DFT (PBEsol) gives orthorhombic Ge2 Mo1 Si2 Ti1 (space group #22) a volume per atom of 14.3 A^3/atom.
r2SCAN meta-GGA gives orthorhombic Ge1 Ni1 Pd1 Si1 (space group #26) a volume per atom of 14.0 A^3/atom.
r2SCAN meta-GGA gives orthorhombic Co4 Ga6 Sc1 Ti1 (space group #38) a volume per atom of 14.2 A^3/atom.
DFT-LDA predicts that monoclinic ordered Li₂ZnSi₀.₅Ge₀.₅S₄ (space group #5) has a volume per atom of 18.9 A^3/atom.
DFT (PBEsol) gives triclinic Bi3 Cs6 Sb3 Sn2 (space group #1) (remark: doubtful: it relaxed to a cell whose proportions differ from the given one's by over 8%) a volume per atom of 44.8 A^3/atom.
PET-OMat-S (machine-learned potential) predicts that orthorhombic Pt1 Rh2 (space group #62) has a volume per atom of 14.5 A^3/atom.
r2SCAN meta-GGA gives tetragonal F4 Fr5 H1 (space group #87) a volume per atom of 30.0 A^3/atom.
r2SCAN meta-GGA predicts that monoclinic F4 O2 Rb2 Te1 (space group #12) has a volume per atom of 16.9 A^3/atom.
SevenNet-0 (machine-learned potential) predicts that tetragonal Ce4 Cu4 O4 S3 Te1 (space group #107) has a volume per atom of 16.9 A^3/atom.
r2SCAN meta-GGA predicts that rhombohedral Mg1 Rh4 Zr3 (space group #166) has a volume per atom of 17.1 A^3/atom.
PET-OMAD-S (machine-learned potential) predicts that tetragonal ordered NbCu₂Al₀.₂₅Ga₀.₇₅ (space group #139) has a volume per atom of 13.7 A^3/atom.
PET-MAD-S 1.6 (machine-learned potential) predicts that orthorhombic ordered Ta₀.₅Nb₂.₅W₂Mo₂ (space group #38) has a volume per atom of 16.8 A^3/atom.